Computed values

## Mg2LaAu4Zn in R-3m
hybrid DFT (HSE06) results
density of states within about 0.2 eV of the Fermi energy: 0.416 states/eV per atom

## chalcopyrite copper gallium telluride, Pb substituting for Ga, substituted fraction x = 1/8
DFT (LDA) results
remark: doubtful: it includes the strain energy of another functional's geometry
substitutional energy: 1.22 eV

## Mn5Ga6 in Immm, orthorhombic, (0 0 1)-oriented surface, slab thickness = 5.9 Å
HSE12 results
calculated Eg: 0.00 eV

## Ta2Si in I4/mcm, Fe substituting for Si, 1 in 8
hybrid DFT (HSE06) results
remark: doubtful: it includes the strain energy of another functional's geometry
substitutional energy: 2.17 eV

## Mg3HfTi2N6 in C2/m, monoclinic
hybrid DFT (HSE06) results
calculated direct gap Eg,dir: 2.438 eV

## NaCaVO4 in Cmcm, Zr substituting for V, 1 in 4
hybrid DFT (HSE06) results
remark: doubtful: it includes the strain energy of another functional's geometry
substitutional energy: 2.36 eV

## Ba6Au3SbAs2 in Immm, orthorhombic
PBE0-1/3 results
calculated Eg: 1.81 eV

## Hf2Ti2SSe7 in P3m1, neutral Ti-on-Hf antisite (next to 3 S and 3 Se), 36-atom cell
r2SCAN+D3(BJ) results
density of states within about 0.4 eV of the Fermi energy: 0.224 states/eV per atom

## Hf4NbCN4 in R3m, rhombohedral, neutral missing N atom (site 2 of 4), supercell size: 30 atoms
DFT (PBEsol) results
remark: doubtful: it relaxed to a cell whose proportions differ from the given one's by over 8%
density of states within about 0.4 eV of the Fermi energy: 0.324 states/eV per atom

## CaMgSb in I4/mmm, tetragonal, (1 0 0)-oriented surface, slab thickness = 8.8 Å
DFT (LDA) results
electron work function: 3.26 eV

## TaRh8 in I4/mmm, tetragonal
DFT (PBEsol) results
ΔHf: -0.25 eV atom⁻¹

## LiLa2RuO6 in C2/m, monoclinic, Co substituting for Ru, substituted fraction x = 1/4
DFT (r2SCAN) results
remark: not the ground state; doubtful: the moment doesn't fit the electron count, so bands are partly filled on this k-mesh
total spin magnetic moment of the cell: 9.344 μ_B
maximum local spin moment: 1.582 μ_B

## MgPdAuZn in F-43m, cubic, (1 1 0)-oriented surface, slab thickness = 8.8 Å
DFT (r2SCAN) results
calculated Eg: 0.00 eV

## Ca4HfNb3N8 in R-3m, rhombohedral, O substituting for N (next to 3 Ca and 3 Nb), 6.25% O-doped
DFT (LDA) results
density of states within about 0.4 eV of the Fermi energy: 0.323 states/eV per atom

## magnesium sulfide in P42/mnm, tetragonal, (1 0 0)-oriented surface, slab thickness = 10.2 Å
DFT (LDA) results
calculated Eg: 3.46 eV

## ordered Sn0.5Ge0.5N in Ima2, orthorhombic, Sb substituting for Sn, substituted fraction x = 1/8
hybrid DFT (HSE06) results
calculated largest gap near EF: 0.862 eV
calculated HOMO-LUMO gap: 0.000 eV

## ordered Ga2.5Al1.5N3As in P3m1, trigonal, neutral As antisite on the Ga site (site 5 of 5), supercell size: 48 atoms
DFT (PBEsol) results
density of states within about 0.4 eV of the Fermi energy: 0.096 states/eV per atom

## BaSb2B2O7 in R32, Zn substituting for B, 1 in 6
hybrid DFT (HSE06) results
remark: doubtful: the cell isn't fully relaxed
calculated largest gap near EF: 3.068 eV
calculated HOMO-LUMO gap: 0.000 eV

## gadolinium(III) telluride in Pnma, orthorhombic, (1 0 0)-oriented surface, slab thickness = 17.9 Å
DFT (PBEsol) results
ionization energy: 4.88 eV

## platinum in Fm-3m, cubic
mBEEF results
density of states within about 0.4 eV of the Fermi energy: 1.417 states/eV per atom

## Cs2RbTaS2Se2 in Fmm2, orthorhombic
DFT (PBEsol) results
longitudinal wave velocity of the polycrystalline aggregate: 2.299 km/s
aggregate shear-wave velocity VS: 1.092 km/s
elastic-constant Debye temperature TD: 110.5 K

## TiAuAl in P-6m2, hexagonal, (11-20)-oriented surface, slab thickness = 4.3 Å
hybrid DFT (HSE06) results
remark: doubtful: it includes the strain energy of another functional's geometry
γ_surf: 1.68 J m⁻²

## YRhBi2 in P4/nmm, tetragonal
r2SCAN-L results
remark: doubtful: it includes the strain energy of another functional's geometry
ΔHf: -0.55 eV atom⁻¹

## Sc9Bi3C2N in P-3m1, trigonal
DFT (PBEsol) results
volume: 18.2 Å^3/atom